triclinic CuNi<sub>2</sub>SeO<sub>6</sub> (P1, #1) / r2SCAN+U / shear modulus 69 GPa / Young's modulus 183 GPa
Ag2InGaO4 (P-3m1) / r2SCAN / shear modulus 35 GPa / Young's modulus 98 GPa
orthorhombic Y<sub>6</sub>Co<sub>2</sub>In (Immm, #71) / r2SCAN / shear modulus 30 GPa / Young's modulus 77 GPa
trigonal TlRhTe<sub>2</sub> (P-3m1, #164) / r2SCAN+rVV10 / shear modulus 23 GPa / Young's modulus 60 GPa
tetragonal Y<sub>5</sub>SiS<sub>4</sub> (I4/m, #87) / r2SCAN / shear modulus 57 GPa / Young's modulus 141 GPa
monoclinic Tl<sub>2</sub>PbZrSe<sub>4</sub> (C2/c, #15) / r2SCAN / shear modulus 22 GPa / Young's modulus 56 GPa
hexagonal MgMn<sub>6</sub>Sn<sub>6</sub> (P6/mmm, #191) / r2SCAN / shear modulus 43 GPa / Young's modulus 105 GPa
AgGaO2 (Pna21) / r2SCAN / shear modulus 16 GPa / Young's modulus 45 GPa
TiTc2Sb (Fm-3m) / r2SCAN+rVV10 / shear modulus 112 GPa / Young's modulus 289 GPa
rhombohedral Y<sub>4</sub>Sb<sub>3</sub> (R-3m, #166) / LDA / shear modulus 26 GPa / Young's modulus 69 GPa
trigonal LaCrTeO<sub>6</sub> (P-31c, #163) / r2SCAN+U / shear modulus 60 GPa / Young's modulus 158 GPa
hexagonal ZrIrSn (P-62m, #189) / r2SCAN / shear modulus 69 GPa / Young's modulus 183 GPa
monoclinic SrMg<sub>5</sub>O<sub>6</sub> (C2/m, #12) / r2SCAN / shear modulus 94 GPa / Young's modulus 231 GPa
Tl2CeCu2Se4 (C2/m) / r2SCAN / shear modulus 15 GPa / Young's modulus 39 GPa
HfTiN (I41md) / r2SCAN / shear modulus 103.6 GPa / Young's modulus 262 GPa
trigonal Sc<sub>3</sub>SiTe<sub>2</sub> (P-3m1, #164) / r2SCAN / shear modulus 43 GPa / Young's modulus 106 GPa
NdMg4Ga2 (P42/mnm) / r2SCAN / shear modulus 23 GPa / Young's modulus 59 GPa
cubic PdSbAs (P2<sub>1</sub>3, #198) / r2SCAN+rVV10 / shear modulus 49 GPa / Young's modulus 127 GPa
GdMg2Cu (Cmcm) / r2SCAN / shear modulus 30 GPa / Young's modulus 75 GPa
monoclinic Al<sub>2</sub>Te<sub>2</sub>Se (Cc, #9) / r2SCAN+rVV10 / shear modulus 19 GPa / Young's modulus 47 GPa
monoclinic Ir<sub>4</sub>Si<sub>5</sub> (P2<sub>1</sub>/m, #11) / r2SCAN / shear modulus 108 GPa / Young's modulus 277 GPa
orthorhombic Cu<sub>3</sub>VO<sub>6</sub> (Cmc2<sub>1</sub>, #36) / r2SCAN+U / shear modulus 32 GPa / Young's modulus 82 GPa
tetragonal TmAu<sub>2</sub> (I4/mmm, #139) / r2SCAN / shear modulus 46 GPa / Young's modulus 123 GPa
cubic Ge<sub>3</sub>P<sub>4</sub> (P-43m, #215) / r2SCAN / shear modulus 48 GPa / Young's modulus 116 GPa
tetragonal Gd<sub>3</sub>AlO (P4/mbm, #127) / r2SCAN / shear modulus 38 GPa / Young's modulus 98 GPa
monoclinic Sc<sub>4</sub>ZrO (C2/c, #15) / r2SCAN / shear modulus 48 GPa / Young's modulus 120 GPa
monoclinic Fe<sub>8</sub>Al<sub>2</sub>Si (C2/m, #12) / r2SCAN / shear modulus 55 GPa / Young's modulus 147 GPa
cobaltite (CoAsS) / r2SCAN+rVV10 / shear modulus 123 GPa / Young's modulus 290 GPa
orthorhombic BiMn<sub>2</sub>O<sub>2</sub>(PO<sub>4</sub>) (Pnma, #62) / r2SCAN+U / shear modulus 37 GPa / Young's modulus 98 GPa
orthorhombic Y<sub>4</sub>O<sub>4</sub>S<sub>3</sub> (Amm2, #38) / r2SCAN / shear modulus 50 GPa / Young's modulus 128 GPa
monoclinic ZnSbO<sub>2</sub>Cl (P2<sub>1</sub>/m, #11) / r2SCAN+rVV10 / shear modulus 27 GPa / Young's modulus 70 GPa
monoclinic Li<sub>2</sub>BeSiS<sub>4</sub> (Pc, #7) / r2SCAN / shear modulus 29 GPa / Young's modulus 73 GPa